| Formula | Case | Method | Remark | Result |
|---|---|---|---|---|
| InGaZnO4 in a low-density amorphous state at 5.53 g/cm³ | O atom (bonded to 2 In and 2 Zn; 3.85 Å from the defect) at interstitial H (charge -1; as a hydroxyl; nearest metals Zn at 2.5 Å, Zn at 2.5 Å, In at 2.6 Å, Ga at 2.7 Å and Ga at 2.9 Å) | r2SCAN | such values missed their lab check; a learned potential made the glass; metals trap two of the electrons, and in HSE06 such forms are almost never as stable as charge +1 | ¹⁷O QCC (C_Q) -2.02 MHz; asymmetry ηQ of the quadrupole coupling tensor 0.46 |
| amorphous indium gallium oxide with an atomic In:Ga ratio of 1:1 | O atom (bonded to 3 In and 1 Ga; 3.84 Å from the defect) at an O vacancy (charge +2; the missing O was bonded to 3 In and 1 Ga; nearest metals In at 2.2 Å, Ga at 2.3 Å, In at 2.5 Å, In at 2.6 Å and Ga at 3.8 Å) | LAK on r²SCAN geometries | such values missed their lab check; a learned potential made the glass | ¹⁷O QCC (C_Q) 3.47 MHz |
| In2O3 in the amorphous phase | O atom (bonded to 4 In; 3.40 Å from the defect) at interstitial H (charge +1; as a hydroxyl; nearest metals In at 2.6 Å, In at 2.6 Å, In at 2.8 Å, In at 2.8 Å and In at 3.5 Å) | r2SCAN | such values missed their lab check; a learned potential made the glass | ¹⁷O QCC (C_Q) -2.29 MHz; asymmetry ηQ of the quadrupole coupling tensor 0.36 |
| amorphous In-Ga-Zn oxide (In:Ga:Zn = 5:1:3) | O atom (bonded to 1 In, 1 Ga and 2 Zn at 1.90 to 2.24 Å), defect-free, quenched sample 4 | r²SCAN with semicore states | such values missed their lab check; a learned potential made the glass | ¹⁷O QCC (C_Q) 2.50 MHz |